Simulation summary

tetragonal Cu2GdHoO2Se2 (P4mm, no. 99)
functional: r2SCAN
volume: 16.4 Å³ per atom

Ga2VMoO6 (C2/c)
functional: r2SCAN+U shifted to the HSE06 gap
refractive index at 589 nm (at 54° from c): 2.04
refractive index at 589 nm (at 44° from a): 2.12
refractive index at 589 nm (at 40° from b): 2.22

tetragonal BiNiO6Sb (P4_2nm, no. 102)
functional: r2SCAN+U
elastic constant (C11): 215 GPa
elastic constant (C12): 147 GPa
elastic constant (C13): 126 GPa
elastic constant (C33): 371 GPa
elastic constant (C44): 81.3 GPa
elastic constant (C66): 172 GPa

cubic InMgNbRu (F-43m, no. 216)
functional: r2SCAN
electrons per atom (filled shells, In 5p): 2.7
band centre from the valence band top (filled shells, In 5p): -2.93 eV

L21 CrGeRu2, 99Ru Mössbauer resonance
functional: r2SCAN
isomer shift against Ru metal (Ru): -0.43 mm/s
quadrupole coupling (Ru): -0.01 mm/s
field gradient Vzz (Ru): -0.183 ×10²¹ V/m²
field gradient's asymmetry (Ru): 0.25

Li2CaSiS4 (I-42m)
functional: r2SCAN
bulk modulus: 48 GPa

orthorhombic Fe3Zn (Cmmm, no. 65)
functional: r2SCAN
width of hyperbolic range: 0.15 eV
mean interband ε2 from 800 to 2500 nm: 49

andrémeyerite (BaFe2O7Si2)
functional: r2SCAN+U
energy above hull: 0.0 meV/atom
density: 4.28 g/cm³
observed: density 4.15 g/cm³ (andremeyerite, single crystal, natural crystal, minor Mn and Mg)